DFT results

compound & space group & system & theory & remark & result \\
\hline
trigonal C2Ge2Nb3Ti & P3m1 & (11-20) surface plane, 7.9 Å film & r2SCAN & - & average DOS within approximately ±0.2 eV of the Fermi level 0.489 states/eV per atom \\
tetragonal Fe2PdPt & P4/mmm & (110) surface plane, 9.5 Å film & HSE06 & doubtful: the run may have ended in a false, metastable or unconverged electronic or spin state & average DOS within approximately ±0.2 eV of the Fermi level 0.353 states/eV per atom; electron spin polarization in an energy window around EF -42.49 %; max. atomic spin moment ms 3.565 μB \\